C₁₃H₁₄Cl₂CoN₂ [Imm2, orthorhombic] / r2SCAN+rVV10 / stiffness coefficient c44: 12.5 GPa / stiffness coefficient c55: 7.6 GPa / stiffness coefficient c66: 6.9 GPa
sodium yttrium sulfide [R3̄m, rhombohedral] / r2SCAN / stiffness coefficient c11: 115 GPa / stiffness coefficient c12: 29.1 GPa / stiffness coefficient c13: 24.0 GPa / stiffness coefficient c33: 71.2 GPa / stiffness coefficient c44: 27.4 GPa / stiffness coefficient c14: 4.1 GPa
AuBa₂S₅Zr [Cmc2₁, orthorhombic] / r2SCAN+rVV10 / stiffness coefficient c44: 13.1 GPa / stiffness coefficient c55: 37.4 GPa / stiffness coefficient c66: 31.0 GPa
trivanadium heptaoxide [Pmmn, orthorhombic] / r2SCAN+U+rVV10 / stiffness coefficient c44: 37.9 GPa / stiffness coefficient c55: 54.1 GPa / stiffness coefficient c66: 68.8 GPa
Co₂Fe₈Ge [C2/m, monoclinic] / r2SCAN / stiffness coefficient c11: 232 GPa / stiffness coefficient c12: 132 GPa / stiffness coefficient c13: 143 GPa / stiffness coefficient c22: 224 GPa / stiffness coefficient c23: 141 GPa / stiffness coefficient c33: 239 GPa
Cu₃Dy₃Sb₄ [I4̄3d, cubic] / r2SCAN / stiffness coefficient c11: 160 GPa / stiffness coefficient c12: 46.5 GPa / stiffness coefficient c44: 55.7 GPa
B₂Pd₂Pt₃ [C2/m, monoclinic] / r2SCAN / stiffness coefficient c11: 235 GPa / stiffness coefficient c12: 172 GPa / stiffness coefficient c13: 178 GPa / stiffness coefficient c22: 304 GPa / stiffness coefficient c23: 148 GPa / stiffness coefficient c33: 180 GPa
CuGeHo [P6₃/mmc, hexagonal] / r2SCAN / stiffness coefficient c11: 218 GPa / stiffness coefficient c12: 66.6 GPa / stiffness coefficient c13: 62.9 GPa / stiffness coefficient c33: 118 GPa / stiffness coefficient c44: 62.4 GPa
RbGa3S5 [P21/c] / r2SCAN+rVV10 / stiffness coefficient c44: 19.1 GPa / stiffness coefficient c55: 9.0 GPa / stiffness coefficient c66: 11.3 GPa / stiffness coefficient c15: 3.1 GPa / stiffness coefficient c25: -1.0 GPa / stiffness coefficient c35: 9.9 GPa
ordered BeGeAs₀.₅P₁.₅ [C2, monoclinic] / r2SCAN / stiffness coefficient c11: 177 GPa / stiffness coefficient c12: 52.7 GPa / stiffness coefficient c13: 33.9 GPa / stiffness coefficient c22: 155 GPa / stiffness coefficient c23: 53.6 GPa / stiffness coefficient c33: 173 GPa
Nb2CoSi2 [C2/m] / r2SCAN / stiffness coefficient c46: 1.5 GPa
Al₆Ba₂Sr₃ [P6̄m2, hexagonal] / r2SCAN / stiffness coefficient c11: 61.0 GPa / stiffness coefficient c12: 21.3 GPa / stiffness coefficient c13: 19.1 GPa / stiffness coefficient c33: 59.2 GPa / stiffness coefficient c44: 16.5 GPa
Ag₂AlSe₄Te [P1, triclinic] / r2SCAN+rVV10 / stiffness coefficient c11: 32.8 GPa / stiffness coefficient c12: 21.9 GPa / stiffness coefficient c13: 23.7 GPa / stiffness coefficient c22: 36.9 GPa / stiffness coefficient c23: 22.6 GPa / stiffness coefficient c33: 47.5 GPa
Ba₂CrO₆Pd [P3̄m1, trigonal] / r2SCAN (remark: elastically unstable) / stiffness coefficient c11: 153 GPa / stiffness coefficient c12: 58.9 GPa / stiffness coefficient c13: 38.3 GPa / stiffness coefficient c33: 237 GPa / stiffness coefficient c44: -3.5 GPa / stiffness coefficient c14: 0.7 GPa
Mo₄Nb₂TaW₂ [C2/m, monoclinic] / r2SCAN / stiffness coefficient c44: 100 GPa / stiffness coefficient c55: 139 GPa / stiffness coefficient c66: 74.8 GPa / stiffness coefficient c15: 0.1 GPa / stiffness coefficient c25: 0.7 GPa / stiffness coefficient c35: 0.2 GPa
C₉H₁₈N₄O₆ [P1, triclinic] / r2SCAN+rVV10 / stiffness coefficient c24: 2.8 GPa / stiffness coefficient c25: 1.3 GPa / stiffness coefficient c26: -3.9 GPa / stiffness coefficient c34: 0.5 GPa / stiffness coefficient c35: 0.9 GPa / stiffness coefficient c36: -4.8 GPa
Bi₂Mn₃O₂Sr₂ [I4/mmm, tetragonal] / r2SCAN / stiffness coefficient c11: 111 GPa / stiffness coefficient c12: 50.6 GPa / stiffness coefficient c13: 28.2 GPa / stiffness coefficient c33: 79.8 GPa / stiffness coefficient c44: 35.3 GPa / stiffness coefficient c66: 50.8 GPa
Sc3SbTe3 [I4132] / r2SCAN+rVV10 / stiffness coefficient c11: 112 GPa / stiffness coefficient c12: 17.9 GPa / stiffness coefficient c44: 24.3 GPa
Co₂PdSe₆ [C2/m, monoclinic] / r2SCAN+rVV10 (remark: elastically unstable) / stiffness coefficient c44: 32.4 GPa / stiffness coefficient c55: 17.3 GPa / stiffness coefficient c66: -8.4 GPa / stiffness coefficient c15: -8.4 GPa / stiffness coefficient c25: -17.1 GPa / stiffness coefficient c35: -11.8 GPa
AuIrRhZn₃Zr₃ [P6̄, hexagonal] / r2SCAN / stiffness coefficient c11: 233 GPa / stiffness coefficient c12: 115 GPa / stiffness coefficient c13: 128 GPa / stiffness coefficient c33: 166 GPa / stiffness coefficient c44: 70.4 GPa
AgAsSe [Pnma, orthorhombic] / r2SCAN+rVV10 / stiffness coefficient c11: 79.5 GPa / stiffness coefficient c12: 38.1 GPa / stiffness coefficient c13: 54.5 GPa / stiffness coefficient c22: 55.9 GPa / stiffness coefficient c23: 42.2 GPa / stiffness coefficient c33: 72.3 GPa
La2PdSi3 [Fmmm] / r2SCAN / stiffness coefficient c11: 203 GPa / stiffness coefficient c12: 52.1 GPa / stiffness coefficient c13: 63.7 GPa / stiffness coefficient c22: 141 GPa / stiffness coefficient c23: 49.8 GPa / stiffness coefficient c33: 203 GPa
C₄H₄Mn₃O₁₀P₂ [P1̄, triclinic] / r2SCAN+U+rVV10 / stiffness coefficient c11: 112 GPa / stiffness coefficient c12: 34.4 GPa / stiffness coefficient c13: 54.6 GPa / stiffness coefficient c22: 55.3 GPa / stiffness coefficient c23: 33.6 GPa / stiffness coefficient c33: 103 GPa
Tl2SiSe3 [P-1] / r2SCAN+rVV10 / stiffness coefficient c11: 31.8 GPa / stiffness coefficient c12: 16.2 GPa / stiffness coefficient c13: 12.6 GPa / stiffness coefficient c22: 37.6 GPa / stiffness coefficient c23: 13.4 GPa / stiffness coefficient c33: 48.1 GPa
SbSe₆Te₂ [C2/m, monoclinic] / r2SCAN+rVV10 / stiffness coefficient c46: 8.8 GPa
ordered SrIn₁.₅Ga₀.₅ [Cm, monoclinic] / r2SCAN / stiffness coefficient c11: 77.3 GPa / stiffness coefficient c12: 23.7 GPa / stiffness coefficient c13: 17.8 GPa / stiffness coefficient c22: 73.3 GPa / stiffness coefficient c23: 28.6 GPa / stiffness coefficient c33: 76.7 GPa
BRu₂YZn₂ [P4/mmm, tetragonal] / r2SCAN / stiffness coefficient c11: 332 GPa / stiffness coefficient c12: 64.9 GPa / stiffness coefficient c13: 89.0 GPa / stiffness coefficient c33: 241 GPa / stiffness coefficient c44: 43.2 GPa / stiffness coefficient c66: 79.1 GPa
NaSr3IrO6 [R-3c] / r2SCAN / stiffness coefficient c11: 178 GPa / stiffness coefficient c12: 78.5 GPa / stiffness coefficient c13: 60.0 GPa / stiffness coefficient c33: 188 GPa / stiffness coefficient c44: 60.6 GPa / stiffness coefficient c14: 1.6 GPa
PPdSr [P6₃/mmc, hexagonal] / r2SCAN / stiffness coefficient c11: 156 GPa / stiffness coefficient c12: 87.5 GPa / stiffness coefficient c13: 38.9 GPa / stiffness coefficient c33: 111 GPa / stiffness coefficient c44: 32.9 GPa
GeRh₅Sc₂ [Pbam, orthorhombic] / r2SCAN / stiffness coefficient c11: 316 GPa / stiffness coefficient c12: 111 GPa / stiffness coefficient c13: 146 GPa / stiffness coefficient c22: 299 GPa / stiffness coefficient c23: 168 GPa / stiffness coefficient c33: 283 GPa
Cs₂Mo₇O₂₂ [C2/c, monoclinic] / r2SCAN / stiffness coefficient c46: 9.2 GPa
As₄Ca₃Si₂ [P2₁/c, monoclinic] / r2SCAN / stiffness coefficient c46: 6.9 GPa